Q: What does HSE06 give for a Fe_i center in aluminum arsenide (charge state 0, 2 unpaired spins)?
A: The Fe–Al distance to the 4 nearest Al neighbors is 2.51 Å, the harmonic iron–aluminum stretch constant for the 4 closest aluminum atoms is 2.3 eV/Å², the Fe–As distance to the 6 nearest As neighbors is 2.84 Å and the harmonic iron–arsenic stretch constant for the 6 closest arsenic atoms is 0.8 eV/Å².